Simulation summary

Calculations on C on Si's site with added H near the interface of nitrided SiO2 on 4H-SiC(11-20) (0.9 Å on the 4H-SiC side of interface 1) with HISS (remark: one site in one model; not checked against measurements) yield a binding energy with respect to atomic H (positive = exothermic binding), q = -1 → -1 of 3.82 eV and an E<sub>b</sub> vs. free H atom (E<sub>F</sub> = E<sub>c</sub> of 4H-SiC, > 0 if bound) of 3.82 eV.